Computed values

With MS2, we obtain for the (11-20) surface plane of AuGaSTe (R3m) (8.5 Å film) an electron affinity of 4.16 eV.

With LAK, we obtain for Ta3AlC2 (P63/mmc) a density of states within about 0.4 eV of the Fermi level of 0.157 states/eV per atom.

Calculations on the (010) surface plane of Li2TaNbN4 (C2/m) (7.6 Å film) with DFT-LDA yield an ionization energy of 4.62 eV.

With DFT (PBE), we obtain for Pt2NiAgAl4 (Amm2) a lattice constant a of 3.021 Å, a lattice constant b of 6.209 Å, a lattice constant c of 12.39 Å, a density of 9.498 g/cm³, a mean distance to the nearest neighbour of 2.599 Å and a mean distance from Ag to its 14 nearest neighbours of 2.892 Å.

Calculations on the (100) surface plane of monoclinic TiO (14.1 Å film) with r2SCAN meta-GGA yield a theoretical band gap of 0.00 eV.

Calculations on ordered Al0.25In0.75Sb (P-43m) with WC (remark: doubtful: it includes the strain energy of another functional's geometry) yield an energy of mixing from InSb and AlSb in the F-43m structure of 6.415 meV/atom.

Calculations on the point defect Nb_W in TaW2Mo2N5 (P-6m2) (1 in 8) with DFT (PBE) yield a density of states within about 0.4 eV of the Fermi level of 0.491 states/eV per atom.

Calculations on an ultrathin sheet of HfVTe4 (P2/m) (1 layer) with rev-vdW-DF2 yield a density of states within about 0.2 eV of the Fermi level of 0.547 states/eV per atom, a spin polarisation near the Fermi level of 62.47 % and a largest spin moment on one atom of 1.455 μB.

Calculations on the point defect V_Ge^{×} (site 4 of 9) in ordered Ge0.75Si0.25 (P3m1) (36-atom cell, Ge-rich) with DFT (PBE) (remark: doubtful) yield a formation energy of 2.23 eV.

Calculations on the point defect V_Hf^{×} in Hf2S (P63/mmc) (24-atom cell, S-rich) with rSCAN (remark: doubtful: it includes the strain energy of another functional's geometry) yield a formation energy of 1.25 eV.

With PBE+D3(BJ), we obtain for an ultrathin sheet of 6R-TaSe2 (3 layers) a cleavage energy of 0.71 J/m².

With DFT (PBEsol), we obtain for the point defect V_Nb^{×} in ordered Ta0.5Nb0.5C (R-3m) (28-atom cell, from the pure elements) (remark: doubtful: it includes the strain energy of another functional's geometry) a formation energy of 4.47 eV.

With MACE-MPA-0 (machine-learned potential), we obtain for Sr2HfTiO6 (I4/m) (remark: without LO-TO splitting) a highest zone-center phonon of 795 cm⁻¹.

With rVV10, we obtain for the point defect Cr_i^{×} in CrSiTe3 (R-3) (30-atom cell) (remark: doubtful: the moment doesn't fit the electron count, so bands are partly filled on this k-mesh) a net spin moment of the cell of 23.12 μB and a largest spin moment on one atom of 3.650 μB.

Calculations on the (110) surface plane of half-Heusler NbRuSb (F-43m) (8.7 Å film) with revPBE (remark: doubtful: it includes the strain energy of another functional's geometry) yield a surface energy of 1.70 J/m².

Calculations on ordered SnS1.25Se0.75 (R3m) with DFT (PBEsol) yield an electron effective mass of 0.34 electron masses.

Calculations on the (10-10) surface of Mg2PtSi (P63/mmc) (7.4 Å film) with DFT (PBE) (remark: doubtful: it includes the strain energy of another functional's geometry) yield a surface energy of 1.42 J/m².

With PET-OMat-S (machine-learned potential), we obtain for CuNiRh4S8 (F-43m) a volume of 16.8 Å³ per atom.

With DFT (PBE), we obtain for the point defect Al_Hf^{×} (next to 1 C and 1 N) in Hf6Al2CN (C2/m) (30-atom cell, from the pure elements) (remark: doubtful: it includes the strain energy of another functional's geometry) a formation energy of 1.55 eV.

With SevenNet-0+D3(BJ) (machine-learned potential), we obtain for Se substituting for F in L-SbOF (Pnma) (1 in 8) a substitution energy of 3.76 eV.

Calculations on the point defect Ge_P in ordered InAs0.75P0.25 (P-43m) (1 in 4) with PET-OMat-S+D3(BJ) (machine-learned potential) yield a substitution energy of 1.04 eV.

Calculations on the point defect Al_Ge (next to 6 Ag and 3 Sc) in ScAgGe (P31m) (1 in 18) with DFT (PBEsol) yield a density of states within about 0.4 eV of the Fermi level of 0.275 states/eV per atom.

Calculations on the (10-10) surface plane of cadmoselite (CdSe) (3.8 Å film) with r2SCAN meta-GGA (remark: doubtful: it includes the strain energy of another functional's geometry) yield a surface energy of 0.29 J/m².

With DFT (PBEsol), we obtain for Li3AgAuF5 (Imm2) (remark: doubtful) a density of states within about 0.4 eV of the Fermi level of 0.190 states/eV per atom.